Calculations on the (110) facet of Nb₃Ge (niobium germanide) in P1 with r2SCAN yield a surface energy of 1.81 J/m².
With r2SCAN, we obtain for the (110) facet of Ta₃WSi₂ (tantalum tungsten silicide) in Fmm2 a surface energy of 2.64 J/m².
With r2SCAN, we obtain for the (101̄0) facet of Hf-Sn compound Hf₅Sn₄ in P6₃/mcm a surface energy of 1.41 J/m².
Calculations on the (211) facet of Ti-Au compound TiAu₂ in I4/mmm with r2SCAN yield a surface energy of 1.62 J/m².
Calculations on the (112̄0) LiNbO3-type SnMgO₃ surface with r2SCAN yield a surface energy of 1.78 J/m².
Calculations on the (116) surface of TaC in I4/mmm with r2SCAN (remark: perhaps lowered by a distortion) yield a surface energy of 0.97 J/m². As measured, TaC (phase not stated) has a mean surface energy of 1.29 J/m² (1373 K).
Calculations on the (010) GeSe surface in Cc with r2SCAN+rVV10 yield a surface energy of 0.42 J/m².
With r2SCAN, we obtain for the (001) facet of Ba₂PtH₄ (barium platinum hydride) in Pbcm a surface energy of 0.41 J/m².
Calculations on the (001) facet of Sc₂NiSi₂ (scandium nickel silicide) in C2/m with r2SCAN yield a surface energy of 1.56 J/m².
Calculations on the (0001) Au₂Mo₂CO₂ surface in R3̄m with PBEsol yield a surface energy of 0.01 J/m².
With r2SCAN, we obtain for the (001) facet of Li₇Ag₃₂InF₄₀ (lithium silver indium fluoride) in P4̄ (remark: perhaps lowered by a distortion) a surface energy of 0.45 J/m².
With r2SCAN, we obtain for the (100) facet of Cu₃AlTe₃ (copper aluminum telluride) in Pnma a surface energy of 0.24 J/m².
Calculations on the (110) Mg₃B₂N₄ surface in C222 with r2SCAN (remark: may be polar) yield a surface energy of 1.16 J/m².
Calculations on the (112̄2) facet of Al₂Cr₃N₆ (aluminum chromium nitride) in P6₃22 with r2SCAN yield a surface energy of 2.40 J/m².
Calculations on the (211) surface of PdCd in P4/mmm with r2SCAN yield a surface energy of 1.25 J/m².
Calculations on the (112) surface of Ca4LaPd3 in I4/mcm with r2SCAN yield a surface energy of 0.66 J/m².
With r2SCAN, we obtain for the (130) surface of ZrSi2 in Cmcm a surface energy of 1.55 J/m².
With r2SCAN, we obtain for the (100) facet of Rb-Ba-Au compound Rb₂BaAu₄ in I4̄2d a surface energy of 0.29 J/m².
With r2SCAN, we obtain for the (211) facet of GdLu₃O₆ (gadolinium lutetium oxide) in Ia3̄ (remark: may be polar) a surface energy of 1.92 J/m².
With r2SCAN, we obtain for the (10-1) surface of Zr24IrO47 in P1 a surface energy of 1.36 J/m².
Calculations on the (100) facet of La-Rh-Ga compound La₄Rh₇Ga₆ in Im3̄m with r2SCAN yield a surface energy of 1.34 J/m².
With r2SCAN, we obtain for the (401̄) Ti₂Dy₁₂Si₁₀O₄₁ surface in C2/m a surface energy of 1.38 J/m².
Calculations on the (100) facet of BaAu₂O₂ (barium gold oxide) in I4₁/amd with r2SCAN yield a surface energy of 0.64 J/m².
With r2SCAN, we obtain for the (110) facet of Ta₂O₅ (tantalum oxide) in I4̄ a surface energy of 1.33 J/m².
With r2SCAN+rVV10, we obtain for the (110) surface of Ga5As3S3 in Pmm2 a surface energy of 0.81 J/m².
With r2SCAN, we obtain for the (211) surface of Co2Zn11 in I-43m a surface energy of 1.39 J/m².
With r2SCAN+rVV10, we obtain for the (10-10) surface of Th5Bi3 in P63/mcm a surface energy of 1.07 J/m².
Calculations on the (101̄) EuBi₁₁O₂₉S₆F surface in P1 with r2SCAN yield a surface energy of 0.31 J/m².
Calculations on the (20-21) surface of TaPd6Al in P63/mmc with r2SCAN yield a surface energy of 1.96 J/m².
With r2SCAN, we obtain for the (100) facet of La₂Re₂O (lanthanum rhenium oxide) in Fd3̄m a surface energy of 1.29 J/m².
Calculations on the (104) Cu₃AgBa₄S₄F₄ surface in P4/nmm with r2SCAN yield a surface energy of 0.50 J/m².
Calculations on the (100) surface of Sc4Bi3Sb in Pm-3m with r2SCAN+rVV10 yield a surface energy of 0.70 J/m².